Computed values

Compound; Space group; Case; Theory; Remark; Electron effective mass [electron masses]
Pb3GeO5; No. 140; -; WC; -; 0.96
ordered Sn0.25Ge0.25Si0.5O2; No. 44; -; mBJ; -; 0.37
LiHP2O6; No. 155; -; PBEsol; -; 0.40
HfGe2SiO8; C2/m; -; LDA; -; 0.38
ordered InGa0.5Al0.5O3; No. 187; -; WC; -; 0.22
InGaAl2Se6; Cm; -; LDA; -; 0.21
MoSeTe; No. 187; -; rev-vdW-DF2; -; 0.70
Pb2MgSe2Te; No. 164; under uniaxial strain of +2.4% in the [0001] direction, other dimensions fixed; PBEsol; -; 0.21
Sr2HfPbO6; No. 225; -; RPBE; -; 0.32
GeSiO4; P21; +1.5% shear strain between [001] and [010]; PBE; -; 0.59
TiWO5; No. 26; -; PBEsol; -; 0.94
CaPbZr2O6; No. 123; -; PBE; doubtful; 0.71
WMoS4; -; sheet, +2% uniaxial strain in its plane, at right angles to a shortest lattice vector, other dimensions held; PBE; -; 0.36
zinc blende boron arsenide; -; under +2.25% shear between [110] and [001]; r²SCAN; doubtful; 0.29
ordered Mo0.25W0.75S2; No. 44; (010) plane strained biaxially by -2%; GFN1-xTB (tight binding); doubtful; 1.10
ordered Sc0.5In0.5N; No. 123; -; r²SCAN; -; 0.13
ordered Sn0.5Ge0.25Si0.25O2; No. 35; -; PBEsol; -; 0.23
ordered In0.25Ga0.75N; No. 8; (100) plane strained biaxially by -0.5%; LDA; -; 0.10
pyrite iron(II) disulfide; No. 205; -; BLYP; -; 0.40
HfSnS4; No. 156; under +0.75% shear between [1-100] and [11-20]; GLLB-SC; doubtful; 0.59
ordered Cd0.5Zn0.5Te; No. 8; (001) plane strained biaxially by +3%; optB88-vdW; -; 0.06
ScAl5N6; No. 146; -; GLLB-SC; -; 0.34
SnTiI8; No. 3; -; MS2; doubtful; 1.24
TlTcO4; I41/a; -; MS2; -; 1.18
ordered W0.25Mo0.75Se0.5Te1.5; No. 8; uniaxial [010] strain of -1.5%; vdW-DF-cx; doubtful; 0.54
Pb3WO5BrCl; No. 63; -3% equibiaxial strain in (010), other strain components zero; PBE; doubtful; 1.98
Sc2Ge2Se5; No. 164; -; rVV10; -; 0.24
MgSnO2; No. 99; under 6 GPa; r²SCAN+D3(BJ); -; 1.18
PbAs2S4; No. 62; -; PBE; -; 0.26
ScHf2TaO8; No. 82; +3% equibiaxial strain in (001), other strain components zero; PBEsol; -; 1.73
Cs2ZrBr3I3; No. 160; (0001) plane strained biaxially by +2%; PBEsol; doubtful; 1.31
Pb3Mg2S3Se2; R3m; -; PBE; -; 0.32